Calculated properties

Within r2SCAN meta-GGA, the point defect Ba_Rb in tetragonal RbAuC2 in #123 (1 in 8) is found to have a substitution energy of -0.97 eV. Within r2SCAN+rVV10, the point defect Cd_Tl in rhombohedral Tl2ZrBr6 in #148 (1 in 8) is found to have a substitution energy of 1.55 eV. The point defect Zn_Al in tialite (Al2TiO5) (1 in 12) was studied in HSE06 hybrid DFT (remark: doubtful: it includes the strain energy of another functional's geometry), where its substitution energy equals 6.82 eV. Sn substituting for Al (7-fold site) in SrCu2Al3 in Cmcm (1 in 12) was studied in PBEsol+D3 (remark: doubtful: it includes the strain energy of another functional's geometry), where its substitution energy equals 0.04 eV. Within GGA-PBEsol, Al substituting for Ge (site 2 of 3) in Y2Pt3NiGe4 in C222 (1 in 12) is found to have a substitution energy of -0.84 eV. The point defect Pd_Ca in K2NiF4-type Ca2SiO4 in #139 (1 in 10) was studied in HSE06 hybrid DFT (remark: doubtful: it includes the strain energy of another functional's geometry), where its substitution energy equals 7.11 eV. Within GGA-PBEsol, the point defect Ag_Rh (site 1 of 2) in monoclinic Rh3Ni2CuAl6 in #12 (1 in 9) is found to have a substitution energy of 2.16 eV. P substituting for As (site 1 of 3) in CuGe3As4 in Pmn21 (1 in 16) was studied in vdW-DF2 (remark: doubtful: it includes the strain energy of another functional's geometry), where its substitution energy equals -0.07 eV. The point defect Ga_Si (site 3 of 6) in triclinic PtSi3P2 in #1 (1 in 24) was studied in r2SCAN+SOC (remark: doubtful: it includes the strain energy of another functional's geometry), where its substitution energy equals 0.56 eV. The point defect P_O (site 1 of 5) in beta-MgMoO4 in #12 (1 in 32) was studied in r2SCAN meta-GGA, where its substitution energy equals 7.58 eV. The point defect Sb_Zr in tetragonal ZrF4 in #141 (1 in 8) was studied in r2SCAN meta-GGA, where its substitution energy equals 9.24 eV. Within HSE06 hybrid DFT, Ag substituting for Hg in MgHgZn2Se4 in Cm (1 in 4) is found to have a substitution energy of 1.21 eV.